First-principles data

r2SCAN+rVV10 gives TlPbGaS3 (Cmcm) an effective electron mass in the a direction of 0.24 m_e, an electron effective mass along [001] of 0.50 m_e and an electron mass parallel to the b-axis of 0.87 m_e.

DFT-r2SCAN predicts that Ca<sub>3</sub>MgPa<sub>2</sub>N<sub>6</sub> (C2/m, No. 12) has an electron effective mass along [001] of 0.52 m_e, an electron mass parallel to the b-axis of 0.83 m_e and an effective electron mass along a* of 4.9 m_e.

r2SCAN+rVV10 predicts that C<sub>3</sub>H<sub>9</sub>IN<sub>6</sub>O (P-1, No. 2) has an electron effective mass along an axis tilted 13 degrees from [1−10] of 3.2 m_e and an electron effective mass along an axis tilted 10 degrees from [110] of 7.8 m_e.

DFT-r2SCAN gives Fr<sub>2</sub>ZrTe<sub>3</sub>O<sub>12</sub> (R-3m, No. 166) a m<sub>e</sub>* in the ab plane of 0.50 m_e and an electron effective mass along [001] of 0.46 m_e.

r2SCAN+U predicts that Li4MnRhO6 (C2) has an electron mass parallel to the b-axis of 3.7 m_e, a conduction-band effective mass 5° off the bc-plane normal of 7.2 m_e and an effective mass of electrons at an angle of 5° to the crystallographic c axis of 18 m_e.

r2SCAN+rVV10 gives Rb<sub>2</sub>BeHfSe<sub>4</sub> (Fddd, No. 70) an effective electron mass in the a direction of 0.82 m_e, an electron mass parallel to the b-axis of 1.0 m_e and an electron effective mass along [001] of 2.1 m_e.

r2SCAN+rVV10 gives C<sub>6</sub>H<sub>6</sub>BIO<sub>2</sub> (P-1, No. 2) an electron effective mass along an axis tilted 6 degrees from [110] of 0.92 m_e and an electron effective mass m<sub>e</sub>* at 24° from a of 4.5 m_e.

DFT-r2SCAN predicts that SrNiUSe<sub>3</sub> (Cmcm, No. 63) has an electron effective mass along [001] of 2.8 m_e, an effective electron mass in the a direction of 4.0 m_e and an electron mass parallel to the b-axis of 43 m_e.